LaBN (Cmcm, orthorhombic); r²SCAN; mean Bader basin volume (La) 19.2 Å³; mean Bader basin volume (B) 9.3 Å³; mean Bader basin volume (N) 14.5 Å³
Ra2LuReO6 (Fm-3m, cubic); r²SCAN; mean Bader basin volume (Ra) 24.4 Å³; mean Bader basin volume (Lu) 11.5 Å³; mean Bader basin volume (Re) 10.2 Å³; mean Bader basin volume (O) 12.9 Å³
Fe2Rh3 (P-3m1); r²SCAN; mean Bader basin volume (Fe) 10.8 Å³; mean Bader basin volume (Rh) 15.4 Å³
CrRh4 (I4/m, tetragonal); r²SCAN; mean Bader basin volume (Cr) 9.7 Å³; mean Bader basin volume (Rh) 14.6 Å³
CuPdP2O7 (C2/c, monoclinic); r2SCAN+U; mean Bader basin volume (Cu) 10.7 Å³; mean Bader basin volume (Pd) 17.9 Å³; mean Bader basin volume (P) 2.8 Å³; mean Bader basin volume (O) 14.3 Å³
ScPaSe4 (C2/m, monoclinic); r2SCAN+rVV10; mean Bader basin volume (Sc) 10.9 Å³; mean Bader basin volume (Pa) 19.8 Å³; mean Bader basin volume (Se) 34.6 Å³
K3MgIn3Br8 (R-3m, rhombohedral); r2SCAN+rVV10; mean Bader basin volume (K) 21.8 Å³; mean Bader basin volume (Mg) 6.2 Å³; mean Bader basin volume (In) 32.4 Å³; mean Bader basin volume (Br) 41.2 Å³
Ba4CuAu (P21/c, monoclinic); r²SCAN; mean Bader basin volume (Ba) 46.2 Å³; mean Bader basin volume (Cu) 50.8 Å³; mean Bader basin volume (Au) 56.1 Å³
EuCoOS (P63mc); r²SCAN; mean Bader basin volume (Eu) 17.6 Å³; mean Bader basin volume (Co) 12.8 Å³; mean Bader basin volume (O) 14.4 Å³; mean Bader basin volume (S) 24.0 Å³
Rh2Cm2O7 (Fd-3m); r²SCAN; mean Bader basin volume (Rh) 11.4 Å³; mean Bader basin volume (Cm) 16.1 Å³; mean Bader basin volume (O) 11.6 Å³
Ti3SnB (P63/mmc); r²SCAN; mean Bader basin volume (Ti) 11.6 Å³; mean Bader basin volume (Sn) 29.5 Å³; mean Bader basin volume (B) 13.4 Å³
CaNiIO6 (P312, trigonal); r²SCAN; mean Bader basin volume (Ca) 12.3 Å³; mean Bader basin volume (Ni) 7.5 Å³; mean Bader basin volume (I) 8.5 Å³; mean Bader basin volume (O) 13.8 Å³
Cs2Au2UTe4 (C2/m, monoclinic); r2SCAN+rVV10; mean Bader basin volume (Cs) 39.1 Å³; mean Bader basin volume (Au) 29.0 Å³; mean Bader basin volume (U) 22.0 Å³; mean Bader basin volume (Te) 42.9 Å³
La4Fe (Fdd2, orthorhombic); r²SCAN; mean Bader basin volume (La) 36.9 Å³; mean Bader basin volume (Fe) 25.2 Å³
gamma-NH4Br (P4/nmm, tetragonal); r2SCAN+rVV10; mean Bader basin volume (N) 15.2 Å³; mean Bader basin volume (H) 2.9 Å³; mean Bader basin volume (Br) 37.4 Å³
Rb2YTe3O12 (R-3m); r²SCAN; mean Bader basin volume (Rb) 29.5 Å³; mean Bader basin volume (Y) 12.2 Å³; mean Bader basin volume (Te) 8.4 Å³; mean Bader basin volume (O) 15.8 Å³
Y2Rh5Zn2In (P4/mbm, tetragonal); r²SCAN; mean Bader basin volume (Y) 14.3 Å³; mean Bader basin volume (Rh) 19.8 Å³; mean Bader basin volume (Zn) 11.9 Å³; mean Bader basin volume (In) 17.0 Å³
C10H8Br2Fe (P21, monoclinic); r2SCAN+rVV10; mean Bader basin volume (Fe) 10.2 Å³; mean Bader basin volume (C) 10.6 Å³; mean Bader basin volume (H) 6.5 Å³; mean Bader basin volume (Br) 33.8 Å³
Ni4Al3Ge (R3, rhombohedral); r²SCAN; mean Bader basin volume (Ni) 16.1 Å³; mean Bader basin volume (Al) 5.9 Å³; mean Bader basin volume (Ge) 14.4 Å³
Na2ZnB2O5 (C2/c); r²SCAN; mean Bader basin volume (Na) 9.0 Å³; mean Bader basin volume (Zn) 11.0 Å³; mean Bader basin volume (B) 1.7 Å³; mean Bader basin volume (O) 17.8 Å³
K2TlCeS4 (P2/m, monoclinic); r2SCAN+rVV10; mean Bader basin volume (K) 21.0 Å³; mean Bader basin volume (Tl) 21.6 Å³; mean Bader basin volume (Ce) 19.6 Å³; mean Bader basin volume (S) 32.4 Å³
SOBr2 (Pca21, orthorhombic); r2SCAN+rVV10; mean Bader basin volume (S) 15.2 Å³; mean Bader basin volume (Br) 35.6 Å³; mean Bader basin volume (O) 17.0 Å³
LiFe3Cl8 (C2/m, monoclinic); r2SCAN+U+rVV10; mean Bader basin volume (Li) 3.5 Å³; mean Bader basin volume (Fe) 10.2 Å³; mean Bader basin volume (Cl) 27.6 Å³
PdF4 (Cmce, orthorhombic); r2SCAN+rVV10; mean Bader basin volume (Pd) 10.4 Å³; mean Bader basin volume (F) 11.9 Å³